Simulation summary

Task: estimate the PBEsol result for AlB2-type hafnium diboride(101̄1) (6.4 Å thick layer).
Answer: average DOS within approximately ±0.2 eV of the Fermi level 0.286 states/eV per atom

Task: estimate the PBEsol result for a (101)-oriented surface of tungsten digermanide (WGe₂) (#139) (9.2 Å thick layer).
Answer: average DOS within approximately ±0.2 eV of the Fermi level 0.427 states/eV per atom

Task: estimate the HSE06 result for Mo₂CSi(112̄0) (#187) (4.4 Å thick layer).
Answer: average DOS within approximately ±0.2 eV of the Fermi level 0.510 states/eV per atom

Task: estimate the HSE06 result for the (10-10) surface of Hf3Co2Zn3 (P-62m) (17.4 Å film).
Answer: average DOS within approximately ±0.2 eV of the Fermi level 0.516 states/eV per atom

Task: estimate the HISS result for Ti₂CoGa₃(101̄0) (#194) (13.0 Å thick layer).
Answer: average DOS within approximately ±0.2 eV of the Fermi level 0.250 states/eV per atom, spin polarization around the Fermi energy 3.92 % and largest atomic spin magnetic moment 1.674 μ_B

Q: What does r2SCAN give for the (110) surface of Nb8W2Mo (C2/m) (8.5 Å film)?
A: The average DOS within approximately ±0.2 eV of the Fermi level is 0.869 states/eV per atom.

Q: What does r2SCAN give for Ru2CoCuAl4 (P4mm)?
A: The average DOS within approximately ±0.2 eV of the Fermi level is 0.436 states/eV per atom, the spin polarization around the Fermi energy is 11.58 % and the largest atomic spin magnetic moment is 0.675 μ_B.

Task: estimate the HSE06 result for ScWO₄(010) (#65) (3.5 Å thick layer).
Answer: average DOS within approximately ±0.2 eV of the Fermi level 0.312 states/eV per atom

Q: What does HSEsol give for the (100) surface of PtNi8 (I4/mmm) (11.2 Å film) (remark: doubtful: the cells may be in different spin or electronic states, so their differences needn't come from the stated change)?
A: The average DOS within approximately ±0.2 eV of the Fermi level is 0.212 states/eV per atom, the spin polarization around the Fermi energy is 2.03 % and the largest atomic spin magnetic moment is 1.182 μ_B.

Q: What does HSE06 give for Pd₄Te(110) (#114) (11.4 Å thick layer)?
A: The average DOS within approximately ±0.2 eV of the Fermi level is 0.585 states/eV per atom.

Q: What does HISS give for the (100) surface of SrAg2GeSi (I4mm) (6.6 Å film)?
A: The average DOS within approximately ±0.2 eV of the Fermi level is 0.253 states/eV per atom.

Q: What does rev-vdW-DF2 give for BaSbAs (P3m1)?
A: The average DOS within approximately ±0.2 eV of the Fermi level is 0.182 states/eV per atom and the Fermi velocity averaged over the Fermi surface is 6.284 10⁵ m/s.

Task: estimate the r2SCAN result for the (10-10) surface of LaY2In6 (P6/mmm) (14.7 Å film) (remark: doubtful).
Answer: average DOS within approximately ±0.2 eV of the Fermi level 0.551 states/eV per atom

Task: estimate the LDA result for Y₃Pd₂Ga₃Ge(101̄0) (#189) (12.7 Å thick layer).
Answer: average DOS within approximately ±0.2 eV of the Fermi level 0.504 states/eV per atom

Task: estimate the HISS result for Fe₅CoNi₄ (#83) (remark: doubtful: the cells may be in different spin or electronic states, so their differences needn't come from the stated change).
Answer: average DOS within approximately ±0.2 eV of the Fermi level 0.245 states/eV per atom, spin polarization around the Fermi energy -17.72 % and largest atomic spin magnetic moment 3.391 μ_B

Task: estimate the HISS result for Y₂InN(110) (#63) (10.3 Å thick layer).
Answer: average DOS within approximately ±0.2 eV of the Fermi level 0.530 states/eV per atom

Task: estimate the r2SCAN+D3(BJ)-ATM+SOC result for Sc₂ZrAl₅(100) (#139) (6.1 Å thick layer).
Answer: average DOS within approximately ±0.2 eV of the Fermi level 0.621 states/eV per atom

Q: What does HSE06 give for Nb₅AlSn₂(101) (#140) (6.9 Å thick layer)?
A: The average DOS within approximately ±0.2 eV of the Fermi level is 0.554 states/eV per atom.

Task: estimate the PBEsol result for the (100) surface of Co4Pt5Ni4 (I4/m) (9.4 Å film).
Answer: average DOS within approximately ±0.2 eV of the Fermi level 1.433 states/eV per atom, spin polarization around the Fermi energy -64.36 % and largest atomic spin magnetic moment 2.123 μ_B

Task: estimate the r2SCAN result for Ag₅BiTe₆(010) (#12) (18.6 Å thick layer).
Answer: average DOS within approximately ±0.2 eV of the Fermi level 0.564 states/eV per atom

Q: What does HSE06 give for VPtGa(110) (#107) (5.9 Å thick layer)?
A: The average DOS within approximately ±0.2 eV of the Fermi level is 0.408 states/eV per atom.

Q: What does HSE06 give for a film, in (311) orientation, of nickel disilicide (NiSi₂) (approximately 15 Å thick, with Ge on the outermost Si sites)?
A: The average DOS within approximately ±0.2 eV of the Fermi level is 0.149 states/eV per atom.

Q: What does HSE06 give for a film, in (111) orientation, of potassium hexachlorotechnetate(IV) (K₂TcCl₆) (thickness: approx. 11 Å)?
A: The average DOS within approximately ±0.2 eV of the Fermi level is 0.703 states/eV per atom.

Task: estimate the LDA (VWN) result for the (111) surface of L12 TiAl3 (Pm-3m) (9.1 Å film).
Answer: average DOS within approximately ±0.2 eV of the Fermi level 0.431 states/eV per atom